Mg3NBi (#221), at 10 GPa
functional: GAM
remark: doubtful: the gap is so narrow that the bands may be crossed or inverted
calculated band-gap energy: 0.06 eV

Be5Pt (F-43m), +2.25% shear strain between [001] and [110]
functional: rSCAN
remark: doubtful: so small a gap may close between the k-points
calculated band-gap energy: 0.10 eV

CuAgHgSnSe4 (#82)
functional: revPBE0+SOC
calculated band-gap energy: 0.78 eV

CsMg2GaSe4 (#121)
functional: r2SCAN meta-GGA
calculated band-gap energy: 1.86 eV